Simulation summary

[PBE0-D3(BJ)//ωB97X-D3(BJ)] the gas-phase dissociation PH2Et → PHEt + H (remark: not checked against measurements): energy required to break the bond at T = 0 K = 3.31 eV
[DD-r2SCAN] BN [F-43m], O on N's site, net spin 0 μB at charge +1 and 1 μB at charge 0 (remark: one charge is never the lowest (negative U)): configuration-coordinate difference ΔQ between the q = +1 and q = 0 equilibrium geometries = 1.57 amu^½ Å, max. atomic displacement, +1/0 = 0.34 Å
[HSE06 on r2SCAN geometries] bulk ZnO (P63mc) in which magnesium occupies 2.78% of the zinc positions (impurity density 1.2×10²¹ cm⁻³), periodically repeated neutral dopants, lattice constants fixed at the undoped r2SCAN values, no SOC (remark: not checked against measurements): no. of free carriers per dopant (host conduction or valence band) = 0.00, theoretical band gap E_g of the undoped host = 2.514 eV, theoretical minimum filled-to-empty band gap E_gap of the doped material across the Brillouin-zone sampling points = 2.575 eV
[ωB97M-V//ωB97X-D3(BJ)] the gas-phase reaction Hf(N(CH3)2)4 + cyclo[NHSiH2NHSiH2] → Hf(cyclo[NSiH2NHSiH2])(N(CH3)2)3 + HN(CH3)2, second reactant: a molecular model of a silazane ring of two Si; surface modeled: silicon nitride: κ_Eckart (highest TS, 100 °C) = 1, κ_Eckart (highest TS, 200 °C) = 1, κ_Eckart (highest TS, 300 °C) = 1, κ_Eckart (highest TS, 400 °C) = 1